{"formula": "a-Ti₀.₅₀(Si,Ge)0.50/Si₀.₅Ge₀.₅ (contact sample 1, dopant: Ga on Ge, plane 4, site 3, NN: 2 Ge, 2 Si)", "xc": "r²SCAN (VASP, relaxed, force limit: 0.01)", "dopant segregation energy referenced to the bulk [eV]": -0.268, "electron SBH shift [eV]": 0.789, "ΔV (doped − undoped) [Å^3]": -1.29}
{"formula": "As atom migrating along Si(0)–Si(II)–O in Si(111)–SiO₂ interface model A (entry 8, 2.41 Å Si–Si bond, 130° Si–O–Si angle) strained by -2.0%", "xc": "HSE06", "E_form vs. the atom in crystalline Si [eV]": 2.26, "energy difference for the hop (final minus initial) [eV]": 0.875}
{"formula": "Cu Σ11(332) with C_i at GB site 1 and C_Cu at the loose GB site", "xc": "PET-MAD (a learned potential)", "E_seg per defect [eV]": -1.12, "interfacial energy of the grain boundary [J/m²]": -0.434, "excess volume [Å]": 0.764}
{"formula": "Se migration along the O–Si⁴⁺–O path in a-SiO₂ containing an oxygen vacancy under +1.0% strain (around site 105, Si–O–Si angles 144° and 167°)", "xc": "PET-MAD (a learned potential)", "E_form vs. the atom in crystalline Si [eV]": 2.21, "energy difference for the hop (final minus initial) [eV]": -0.752}
{"formula": "As for Si in plane 1 (site 2, with 1 Ti, 3 Ge and 1 Si as neighbours) at a contact of amorphous Ti0.50(Si,Ge)0.50 on Si0.5Ge0.5, sample 17", "xc": "PET-MAD (a learned potential, unrelaxed)", "dopant segregation energy referenced to the bulk [eV]": -0.198}
{"formula": "O–Si(IV)–O hopping pathway for phosphorus at the interface between Si(110) and SiO₂ at an applied strain of +5.0% (structure C, around site 28, Si–O–Si bridges of 142° and 130°)", "xc": "PET-MAD (a learned potential)", "E_form vs. the atom in crystalline Si [eV]": 4.67, "energy difference for the hop (final minus initial) [eV]": -1.23}
{"formula": "Si hopping along O-Si⁴⁺-O at a Si(001)/SiO2 interface, model A (around 1: Si-O-Si 118° and 132°) at +3.0% strain", "xc": "PET-MAD (a learned potential)", "E_form vs. the atom in crystalline Si [eV]": 4.85, "energy difference for the hop (final minus initial) [eV]": -1.44}
{"formula": "O/Ir/Ir/Ru(0001) at -4.2% strain", "xc": "the mean of r²SCAN and BEEF-vdW", "adsorption energy of atomic oxygen at 1/4 monolayer coverage [eV]": -1.40, "differential O adsorption energy from 1/4 to 1/2 ML [eV]": -0.857, "Φ(1/4 ML) − Φ(clean) [eV]": 0.31, "frequency of the oxygen vibration normal to the surface at 1/4 ML coverage [cm⁻¹]": 549, "surface–subsurface layer swap energy with adsorbed O [eV atom⁻¹]": 0.00}